Calculated properties

## SiO₂ (amorphous, surface OH: 4.1 nm⁻²), band of the symmetric C-H stretch of CH3 bonded to O (one mode per cell) at the reacting site after the step O-H* + SiMe3(OMe) → O-SiMe2(OMe)* + CH4, A_cell = 1.5 nm²
PBEsol results
remark: one small patch, and a learned potential made the glass; the product may have lower forms
mean bond distance of the stretching bonds: 1.103 Å